Computed values

Q: What does r2SCAN give for Rb2SiH5F (I4mm)?
A: The direction-averaged hole mass mh (harmonic mean) is 1.568 mₑ.

Task: estimate the PET-OMAD-S (machine-learned potential) result for the (110) face of Zr6C2N (P4_2/mnm) (7.7 Å film).
Answer: E_surf 2.0 J m⁻²

Q: What does HSE06 give for a Sn atom occupying a vanadium lattice site in Sc3VO7 (C222_1) (1 in 4)?
A: The calculated widest band gap in the vicinity of the Fermi level is 2.950 eV and the calculated highest occupied to lowest unoccupied eigenvalue gap is 0.000 eV.

Task: estimate the vdW-DF result for MgHgSe2 (Pmn2_1).
Answer: calculated widest band gap in the vicinity of the Fermi level 0.736 eV and calculated highest occupied to lowest unoccupied eigenvalue gap 0.736 eV

Q: What does PBEsol give for the (100) surface of WCoPt2 (I4/mmm) (5.7 Å film)?
A: The vacuum work function is 5.2 eV.

Task: estimate the HSE06 result for the (001) face of Cs3H2F (Immm) (13.0 Å film).
Answer: calculated smallest direct gap 3.473 eV

Q: What does LDA give for an As atom occupying a Ge lattice site (site 1 of 11) in Ge11Si5 (P1) (1 in 44) (remark: doubtful: it includes the strain energy of another functional's geometry)?
A: The energy of substitution is 0.5 eV.

Task: estimate the PBEsol result for a Si atom occupying a Ga lattice site in B2 CoGa (1 in 16).
Answer: unit-cell edge length a 2.835 Å, average distance from the impurity site to the 8 nearest atoms 2.390 Å and atomic volume change ΔΩ/Ω0 -0.489 %

Task: estimate the PBEsol result for MgHfNiZn (F-43m).
Answer: C44 75.50 GPa, Poisson's ratio (Voigt–Reuss–Hill average) 0.300, vL (polycrystal) 4.642 km/s, transverse acoustic velocity vT in polycrystalline form 2.482 km/s and Debye temperature ΘD from the average sound velocity 331.2 K

Q: What does r2SCAN give for a neutral S vacancy (site 6 of 6) in Cd4Zn3S6Se (R3m) (42-atom cell, from the pure elements)?
A: The defect formation enthalpy ΔHf is 2.9 eV.

Task: estimate the r2SCAN result for a neutral Ti antisite on the K site (site 1 of 2) in K3TiTa2O9 (P-3m1) (30-atom cell, from the pure elements).
Answer: defect formation enthalpy ΔHf -4.1 eV

Q: What does r2SCAN+SOC give for a neutral vacancy on the Nb sublattice in NbMo7 (R-3m) (32-atom cell)?
A: The near-Fermi-level density of states (DOS, window half-width ≈ 0.4 eV) is 0.569 states/eV per atom.

Q: What does r2SCAN+rVV10+SOC give for an Al atom occupying a Ge lattice site (next to 2 Ni, 2 Pt and 6 Ti) in Ti3Pt2NiGe3 (Imm2) (1 in 12) (remark: doubtful: it includes the strain energy of another functional's geometry)?
A: The energy of substitution is 0.8 eV.

Q: What does r2SCAN give for Sr2TiSnO6 (Fm-3m)?
A: The GH is 106.2 GPa, the aggregate Young's modulus Y (VRH) is 265.4 GPa, the Poisson's ratio (Voigt–Reuss–Hill average) is 0.249, the vL (polycrystal) is 7.459 km/s, the transverse acoustic velocity vT in polycrystalline form is 4.309 km/s and the Debye temperature ΘD from the average sound velocity is 610.3 K.

Q: What does EV93 give for the (001) face of Sc3Te4 (C2/m) (18.8 Å film)?
A: The near-Fermi-level density of states (DOS, window half-width ≈ 0.2 eV) is 0.524 states/eV per atom.

Task: estimate the HSE06 result for a neutral Co interstitial in Co2Ga3 (P-3m1) (30-atom cell).
Answer: near-Fermi-level density of states (DOS, window half-width ≈ 0.4 eV) 0.439 states/eV per atom

Q: What does r2SCAN give for the (110) face of YAuAgAl (F-43m) (9.5 Å film)?
A: The E_surf is 0.9 J m⁻².

Task: estimate the HLE17 result for the (11-20) face of PtPd (P-6m2) (9.5 Å film).
Answer: vacuum work function 5.9 eV

Q: What does r2SCAN+D3(BJ)-ATM give for the (010) face of Bi2SSe2 (Pnma) (4.1 Å film)?
A: The IP is 6.0 eV.

Q: What does PET-MAD-S 1.6 (machine-learned potential) give for FrAlGe (P4/nmm) (remark: doubtful: it relaxed to a cell whose proportions differ from the given one's by over 8%)?
A: The lowest Γ-point phonon frequency excluding acoustic modes (imaginary reported as negative) is 28.41 cm⁻¹.

Q: What does r2SCAN give for a neutral Al vacancy (12-fold site) in In6Al7 (R-3m) (26-atom cell)?
A: The near-Fermi-level density of states (DOS, window half-width ≈ 0.4 eV) is 0.389 states/eV per atom.

Q: What does LDA give for Rh3Al (I4/mmm)?
A: The near-Fermi-level density of states (DOS, window half-width ≈ 0.2 eV) is 0.888 states/eV per atom and the average vF is 2.144 10⁵ m/s.

Task: estimate the r2SCAN+rVV10 result for a neutral vacancy on the Si sublattice in CeNi2Si2 (I4/mmm) (25-atom cell, from the pure elements).
Answer: defect formation enthalpy ΔHf 3.2 eV

Q: What does PBEsol give for the (11-20) surface of LaYNi4Sn2 (P-6m2) (4.3 Å film)?
A: The near-Fermi-level density of states (DOS, window half-width ≈ 0.2 eV) is 0.700 states/eV per atom.